| crystal | symmetry | system | method | result |
|---|---|---|---|---|
| MgZnGe2As4 | P222_1 | wavelength: 630, thickness: 500, diameter: 5, bias: 0, gap: HSE06, bands: semilocal | a photodiode's simulation (drift-diffusion, with HSE06's gap and AMSET on r2SCAN's bands) | bandwidth (BW) as a photodiode 126.93 GHz; QE (λ = 630 nm) 96 %; bandwidth-efficiency product (BEP) 121.89 GHz; photocurrent density at saturation 21921.9 A/cm² |
| LaCI | C2/m | - | r²SCAN | reflectivity difference ΔR between polarisations at λ = 633 nm 34 points; mean imaginary relative permittivity ε″ due to interband transitions in the 800–2500 nm range 8.0; average 700–1350 nm optical absorption per particle volume for a small spherical nanoparticle in water 19.7 μm² per μm³; average 400–700 nm optical absorption per particle volume for a small spherical nanoparticle in water 10.9 μm² per μm³ |
| Sr2La4Bi3O4Te | P4/mmm | - | r²SCAN | volume 26.9 Å³ per atom |
| V3BN | Pnma | - | r²SCAN | formation energy from the elements -0.97 eV per atom |
| YTiRuO6 | P2/c | - | HSE06 | formation energy from the elements -2.50 eV per atom |
| Ba2ZnBi2 | Ibam | - | r2SCAN+rVV10 | modulus of elasticity in shear 18 GPa; Young's modulus (Y) 45 GPa |
| ZnAlON | P3m1 | - | r²SCAN | high-frequency dielectric constant ε∞ (r2SCAN) 4.10 |
| GeSiB2As4O13 | P1 | - | HSE06 | computed electronic band gap 5.83 eV |
| Pd8Pt2Ga | C2/m | - | r²SCAN | ρ 13.33 g/cm³; formation energy with respect to competing phases 11 meV per atom; cohesive energy 4.46 eV per atom; DOS at EF 1.28 per eV per atom |
| TiSiSe | P4/nmm | - | r2SCAN+rVV10, with independent particles | film k at 365 nm 2.50; Re(ñ) of the film at 365 nm 3.24 |
| GdLu3O6 | R3 | - | r²SCAN | incompressibility 157 GPa |
| MnCu3 | Pm-3m | - | r2SCAN, Reuss's bound at 300 K | Reuss bulk modulus KR at 300 K (r2SCAN) 126.9 GPa |
| Zr3B3N | Cmcm | - | GGA-PBEsol | net magnetic moment μ 0.00 μ_B/atom |
| Mn3CrO4 | Cmmm | - | r2SCAN+U | net magnetic moment μ 0.00 μ_B/atom |
| CuRh2O4 | Fd-3m | temperature: 300 | Boltzmann equation in PET-OMat, on a structure that the potential relaxed and DFT didn't | relative coherence contribution to the lattice thermal conductivity at 300 K (BTE, machine-learned potential) 3.25 %; fractional four-phonon scattering rate Γ4/Γ_tot of heat-carrying phonons at 300 K from the Boltzmann transport equation (BTE) using an ML interatomic potential 9.6 %; phonon mean free path at 50% cumulative lattice thermal conductivity at 300 K (BTE, machine-learning potential) 47.5 nm; lattice thermal conductivity κa at 300 K (Boltzmann transport, ML potential) 11.32 W m-1 K-1; κL along b at 300 K (BTE, MLIP) 11.32 W m-1 K-1; lattice thermal conductivity along the c axis at 300 K (BTE, MLIP) 11.32 W m-1 K-1 |
| D03 Ta3W(111) | - | - | r²SCAN | workfunction 3.90 eV |